1. KRbS (P63/mmc): DFT (PBEsol) volume 30 Å³/atom
2. tetragonal ordered InAs<sub>0.5</sub>P<sub>0.25</sub>Sb<sub>0.25</sub> (I-4, tetragonal): r2SCAN meta-GGA volume 29 Å³/atom